Calculated properties

crystal; symmetry; case; functional; remark; result
Hf₂S₅Se₃Zr₂; -; freestanding sheet, +3% biaxial strain in its plane; PBE; -; "avg. NN distance rNN 2.610 Å; geometric thickness (center to center of the outermost atoms) 3.163 Å; shortest Hf–X distance (X in the first shell) 2.569 Å; distance from Hf to its farthest first-shell neighbor 2.719 Å"
cubic GeNiSi; No. 216; on the lattice of PtNiSi; PBEsol; -; "avg. NN distance rNN 2.405 Å; mean bond length between the Ge site and its 4 nearest neighbours 2.405 Å"
hexagonal ScCo₄Si (scandium cobalt silicide); No. 187; +2.4% biaxial strain in the (0001) plane, other dimensions held; PBE; -; "avg. NN distance rNN 2.464 Å; shortest Co–X distance (X in the first shell) 2.379 Å; distance from Co to its farthest first-shell neighbor 2.504 Å"
TiSnSe4; -; sheet, +0.75% biaxial strain in its plane; PBE; -; "avg. NN distance rNN 2.620 Å; geometric thickness (center to center of the outermost atoms) 3.139 Å; shortest Sn–X distance (X in the first shell) 2.730 Å; distance from Sn to its farthest first-shell neighbor 2.785 Å"
monoclinic GeN₄Sn₂; No. 11; +3% uniaxial strain along [001], other dimensions held; r2SCAN; -; "avg. NN distance rNN 1.937 Å; shortest N–X distance (X in the first shell) 1.846 Å; distance from N to its farthest first-shell neighbor 2.082 Å"
trigonal C₄GeSi₄Sn; No. 156; +1.5% biaxial strain in the (0001) plane, other dimensions held; rev-vdW-DF2; -; "avg. NN distance rNN 2.002 Å; shortest Ge–X distance (X in the first shell) 2.501 Å; distance from Ge to its farthest first-shell neighbor 2.501 Å"
hexagonal HfW₂MoN₄ (hafnium tungsten molybdenum nitride); No. 187; +1.5% uniaxial strain along [0001], other dimensions held; PBEsol; -; "avg. NN distance rNN 2.179 Å; shortest Hf–X distance (X in the first shell) 2.287 Å; distance from Hf to its farthest first-shell neighbor 2.287 Å"
monoclinic LaScTa₂O₈ (lanthanum scandium tantalum oxide); No. 3; on the lattice of LaYTa2O8; PBE; -; "avg. NN distance rNN 2.011 Å; mean bond length between the Sc site and its 8 nearest neighbours 2.453 Å"
trigonal Re₂SSe₂Te; No. 156; on the lattice of Sn2SSe2Te; rVV10; -; "avg. NN distance rNN 2.688 Å; first-shell ⟨d⟩ at the Re site 2.668 Å"
PdNi3Ge4; Pm; -2.4% biaxial strain in the (010) plane, other dimensions held; PBEsol; -; "avg. NN distance rNN 2.333 Å; shortest Ni–X distance (X in the first shell) 2.268 Å; distance from Ni to its farthest first-shell neighbor 2.798 Å"
monoclinic Pb₂Se₃Sn₄Te₃; No. 10; -3.6% biaxial strain in the (001) plane, other dimensions held; PBEsol; -; "avg. NN distance rNN 2.962 Å; shortest Te–X distance (X in the first shell) 3.017 Å; distance from Te to its farthest first-shell neighbor 3.117 Å"
monoclinic GeN₄SiSn; No. 6; +2% biaxial strain in the (001) plane, other dimensions held; PBE; -; "avg. NN distance rNN 1.844 Å; shortest Sn–X distance (X in the first shell) 2.012 Å; distance from Sn to its farthest first-shell neighbor 2.129 Å"
monoclinic In₆SSe₃Te₂; No. 8; -4.5% biaxial strain in the (010) plane, other dimensions held; PBE+D3(BJ); -; "avg. NN distance rNN 2.630 Å; shortest S–X distance (X in the first shell) 2.511 Å; distance from S to its farthest first-shell neighbor 2.554 Å"
Co2PtNiSi4; Pm; on the lattice of Ir2PtNiSi4; r2SCAN; -; "avg. NN distance rNN 2.345 Å; mean bond length between the Co site and its 10 nearest neighbours 2.576 Å"
trigonal ordered CdS₀.₇₅Te₀.₂₅; No. 156; -3.6% biaxial strain in the (0001) plane, other dimensions held; PBEsol; -; "avg. NN distance rNN 2.503 Å; shortest Cd–X distance (X in the first shell) 2.452 Å; distance from Cd to its farthest first-shell neighbor 2.736 Å"
hexagonal MnSe (manganese selenide); No. 194; +3.6% biaxial strain in the (11-20) plane, other dimensions held; PBEsol; not the ground state; "avg. NN distance rNN 2.640 Å; shortest Se–X distance (X in the first shell) 2.640 Å; distance from Se to its farthest first-shell neighbor 2.683 Å"